Simulation summary

Q: What does DFT-PBEsol give for In4Ga3As7 [R3m]?
A: The bulk modulus is 60 GPa.

Q: What does GFN1-xTB (tight binding) give for orthorhombic Al<sub>4</sub>AsP<sub>3</sub> [Amm2, no. 38]?
A: The bulk modulus is 70 GPa.